hybrid DFT (HSE06) predicts that NaO3 (Imm2) has a computed band gap Eg of 3.3 eV.
r2SCAN+U gives Sr₄NiRuO₈ (Cmmm, no. 65) a magnetization M of 0.3 Bohr magnetons per atom.
hybrid DFT (HSE06) gives KB₂AsO₆ (Cc, no. 9) a magnetization M of 0.0 Bohr magnetons per atom.
DFT (r2SCAN) predicts that Y₃Pd₄Si₄ (Immm, no. 71) has a computed band gap Eg of 0.0 eV.